When ZrNbW4Cr2N4 (I4mm) (+1.2% [001] uniaxial strain) is calculated with PBEsol, the density of states within about 0.4 eV of the Fermi level is 0.357 states/eV per atom and the uniaxial stress, positive in tension is 5.554 GPa.
When Sr4CuAuAs2 (P4/mmm) (P4/mmm-type order, 33% pairs of dissimilar atoms) is calculated with HSE06 (remark: doubtful), the density of states within about 0.4 eV of the Fermi level is 0.291 states/eV per atom.
We ran vdW-DF-cx on TiPtS2Se2 (P-3m1) and found that its density of states within about 0.4 eV of the Fermi level is 0.277 states/eV per atom.
When FeIrZn4 (C2/m) is calculated with PBEsol, the density of states within about 0.4 eV of the Fermi level is 0.540 states/eV per atom, the shear modulus (Hill average) is 68.66 GPa, the Young's modulus (Hill average) is 180.6 GPa, the highest zone-centre vibration of the computed cell is 260.8 cm⁻¹, the largest spin moment on one atom is 2.541 μB and the Poisson's ratio (Hill average) is 0.315.
When Sm2CrMoO8 (I-4m2) is calculated with r2SCAN, the density of states within about 0.4 eV of the Fermi level is 0.639 states/eV per atom, the spin polarisation near the Fermi level is 97.03 % and the largest spin moment on one atom is 5.097 μB.
When BaSrIr2Rh4In8 (P2/m) is calculated with r2SCAN, the density of states within about 0.4 eV of the Fermi level is 0.506 states/eV per atom.
When YRh4Si6 (I-42m) is calculated with PBEsol, the density of states within about 0.4 eV of the Fermi level is 0.321 states/eV per atom.
When MgCu7S5Se3 (P3m1) is calculated with HSE06, the density of states within about 0.4 eV of the Fermi level is 0.604 states/eV per atom.
When La3Rh2ZnGa2 (Cm) is calculated with HSE06, the density of states within about 0.4 eV of the Fermi level is 0.605 states/eV per atom.
When HfRuGe (Pnma) ((100) biaxial strain, ε = +1%) is calculated with PBEsol, the density of states within about 0.4 eV of the Fermi level is 0.445 states/eV per atom, the energy relative to the unstrained cell is 3.518 meV/atom and the mean in-plane stress, positive in tension is 3.513 GPa.
We ran MGGAC on Zr8SiC3 (R-3m) (at 8 gigapascals) and found that its density of states within about 0.4 eV of the Fermi level is 0.493 states/eV per atom.
When Fe3Pd2Ni (Imma) ((001) biaxial strain, ε = +0.8%) is calculated with PBEsol, the density of states within about 0.4 eV of the Fermi level is 0.731 states/eV per atom, the spin polarisation near the Fermi level is -51.02 %, the largest spin moment on one atom is 2.896 μB, the energy relative to the unstrained cell is 1.110 meV/atom and the mean in-plane stress, positive in tension is 1.765 GPa.
When Co2Cu2In2BiSb (P1) (P1-type order, 50% pairs of dissimilar atoms) is calculated with optPBE-vdW, the density of states within about 0.4 eV of the Fermi level is 0.608 states/eV per atom.
When In2Al4N3As3 (P3m1) is calculated with N12, the density of states within about 0.4 eV of the Fermi level is 0.116 states/eV per atom.
When VMo2TaSe8 (P3m1) (+1.5% [11-20] uniaxial strain) is calculated with r²SCAN+rVV10, the density of states within about 0.4 eV of the Fermi level is 0.200 states/eV per atom, the spin polarisation near the Fermi level is -7.33 %, the largest spin moment on one atom is 1.154 μB, the energy relative to the unstrained cell is 2.176 meV/atom and the uniaxial stress, positive in tension is 2.161 GPa.
We ran optB88-vdW on Sc3Hf2TaPt6 (Cmmm) and found that its density of states within about 0.4 eV of the Fermi level is 0.828 states/eV per atom.
When TiPdGe (Pnma) ([001] axis strained by +1%, remaining dimensions unchanged) is calculated with BEEF-vdW (remark: doubtful: the average over energy may be far from the value at the Fermi level itself, and can even change the other way), the density of states within about 0.4 eV of the Fermi level is 0.516 states/eV per atom.
When LaInSe2 (Pm) is calculated with PBEsol, the density of states within about 0.4 eV of the Fermi level is 0.092 states/eV per atom.
We ran r2SCAN on BaPtSi (P213) and found that its density of states within about 0.4 eV of the Fermi level is 0.273 states/eV per atom.
When HfSnSe2Te2 (Pm) (-1% biaxial strain in the (001) plane) is calculated with LDA, the density of states within about 0.4 eV of the Fermi level is 0.329 states/eV per atom.
We ran r2SCAN on Pt10GaPb (Pmmm) and found that its density of states within about 0.4 eV of the Fermi level is 0.767 states/eV per atom, its shear modulus (Hill average) is 47.47 GPa, its Young's modulus (Hill average) is 133.1 GPa, its Poisson's ratio (Hill average) is 0.402, its longitudinal speed of sound in a polycrystal is 3.850 km/s and its transverse speed of sound in a polycrystal is 1.560 km/s.
When CrRu2ZnCd (Pmmn) is calculated with BEEF-vdW, the density of states within about 0.4 eV of the Fermi level is 0.828 states/eV per atom.
We ran vdW-DF-cx on Sn3Si5C6Ge2 (P3m1) and found that its density of states within about 0.4 eV of the Fermi level is 0.133 states/eV per atom.
We ran OFR2 on Hf2NiCu3AlGa (P3m1) and found that its density of states within about 0.4 eV of the Fermi level is 0.425 states/eV per atom.